Calculated properties

* VNbO4 [C2/m, no. 12]: DFT (r2SCAN) ρ 4.511 g cm⁻³, average nearest-neighbor distance 1.894 Å, unit-cell edge length a 12.63 Å, cell length b 3.821 Å, cell length c 6.667 Å, β (conventional cell) 107.9 deg
* Ti3FeRh2(110) surface [P4/mmm, no. 123], 8.2 Å slab: HISS vacuum work function 4.41 eV
* La2Pt3AgSn4 [P-4m2], neutral Pt vacancy (5-fold site), 30-atom cell: r2SCAN+SOC density of states N(E) averaged over approximately E_F ± 0.4 eV 0.453 states/eV per atom
* La4Zn3Ga(11-20) surface [R-3m, no. 166], 5.2 Å slab: DFT (PBEsol) vacuum work function 2.88 eV
* Cs3Na3As2 [R-3m], Sb substituting for As, 1 in 8: AM05 computed widest DOS gap near the Fermi level E_F 0.263 eV, computed HOMO-LUMO energy gap ΔE_HL 0.263 eV
* Ba2IrCuO6 [I4/m, no. 87], neutral Ba vacancy (V_Ba), cell size N_atoms = 30: optPBE-vdW (remark: not the ground state; doubtful: the run may have ended in a false, metastable or unconverged electronic or spin state) density of states N(E) averaged over approximately E_F ± 0.4 eV 0.784 states/eV per atom, spin polarization P close to the Fermi level 7.77 %, total magnetic moment per cell 2.095 Bohr magnetons, highest spin moment of any atom 0.428 Bohr magnetons
* Y3Sb2S [P-3m1, no. 164]: DFT (r2SCAN) unit-cell edge length a 4.235 Å, cell length c 10.37 Å
* AuInTe2(100) surface [P2_1, no. 4], 20.5 Å slab: hybrid DFT (HSE06) computed energy band gap 0.87 eV
* Heusler ErAg2In: DFT (PBEsol) ΔH_f -0.38 eV/atom
* SnZnS2 [Cm, no. 8], two-dimensional (2D) nanosheet, 2-layer: rVV10 computed direct band gap 1.994 eV
* HgZn3STe3 [P3m1, no. 156]: HSE12s computed direct band gap 0.549 eV, harmonic average of the effective mass of holes over crystal directions 0.251 m_e
* fergusonite yttrium orthoniobate [C2/c, no. 15], Co dopant on a Nb site (Co_Nb), 1-in-4 replacement: PBEsol+U total magnetic moment per cell 4 Bohr magnetons, highest spin moment of any atom 2.666 Bohr magnetons
* Ti2PdCu2Zn2 [R-3m, no. 166]: DFT (PBEsol) density of states N(E) averaged over approximately E_F ± 0.4 eV 0.592 states/eV per atom, spin polarization P close to the Fermi level 0.45 %, highest spin moment of any atom 0.420 Bohr magnetons
* chromium antimony trisulfide(001) surface [Pnma, no. 62], 6.3 Å slab: DFT (r2SCAN) ionisation energy 5.26 eV
* PtPd5 [P-6m2, no. 187]: DFT (PBEsol) density of states N(E) averaged over approximately E_F ± 0.2 eV 2.240 states/eV per atom, G_H 49.19 GPa, Young's modulus (Voigt–Reuss–Hill average) 137.2 GPa, elastic constant C11 310.1 GPa, elastic constant C12 199.0 GPa, elastic constant C13 153.1 GPa
* YLuNi8Cd2 [P-4m2, no. 115]: BEEF-vdW density of states N(E) averaged over approximately E_F ± 0.4 eV 0.934 states/eV per atom, excess enthalpy over a mechanical mixture of F-43m YNi4Cd and F-43m LuNi4Cd 0.278 meV/atom
* Ga2AlNAs2 [Cm, no. 8]: HISS (remark: doubtful) computed energy band gap 0.60 eV
* MgZr2Au3(110) surface [P4/mmm, no. 123], 8.7 Å slab: DFT (PBEsol) computed energy band gap 0.00 eV
* BaSr2La4O9 [R3]: WC (remark: doubtful: it includes the strain energy of another functional's geometry) excess enthalpy over a mechanical mixture of R3 Ba3La4O9 and R3 Sr3La4O9 0.086 meV/atom
* Si2AsNO [P2_1, no. 4]: B3LYP computed energy band gap 4.03 eV
* Ru2Al3 [I4/mmm, no. 139], vanadium dopant on a Ru site, 1-in-10 replacement: DFT (r2SCAN) energy of substitution 1.43 eV
* In18Ga6SbSe23 [P31m, no. 157]: optB88-vdW (remark: doubtful) highest spin moment of any atom 0.022 Bohr magnetons
* LaScC [Pmmn], (010) surface, 4.6 Å film: r2SCAN+SOC vacuum work function 2.35 eV
* BaSrFe2O6 [P4/mmm, no. 123]: hybrid DFT (HSE06) highest spin moment of any atom 3.728 Bohr magnetons
* TaSn3S2Se6 [P2/m]: HSE06+D3(BJ) density of states N(E) averaged over approximately E_F ± 0.4 eV 0.132 states/eV per atom
* RuCoNi(010) surface [Pmm2, no. 25], 8.9 Å slab: DFT (PBEsol) surface formation energy 3.01 J m-2
* Mn2Fe5(001) surface [P-1, no. 2], 12.3 Å slab: DFT (r2SCAN) average nearest-neighbor distance 2.471 Å, distance between the top and bottom atomic planes of the slab 12.57 Å, separation of the closest pair of atoms 2.407 Å
* chalcopyrite ZnSnN2 [I-42d], (110) surface, 6.7 Å film: HSE12 computed energy band gap 1.95 eV
* RbCo3O6, (010) thin film, approximately 13 Å thick, indexed in the ordered unit cell, with Ir on the outermost Co sites: DFT (PBEsol) (remark: doubtful) magnetization M 0.20 Bohr magnetons per atom
* AgNCO [R-3, no. 148]: r2SCAN50 computed widest DOS gap near the Fermi level E_F 7.277 eV, computed HOMO-LUMO energy gap ΔE_HL 7.277 eV
* IrCo2 [P-6m2], (11-20) surface, 6.5 Å film: DFT (r2SCAN) (remark: not the ground state) magnetization M 1.57 Bohr magnetons per atom
* Sn2Ge3S2Se3(010) surface [Cm, no. 8], 4.0 Å slab: WC ionisation energy 4.77 eV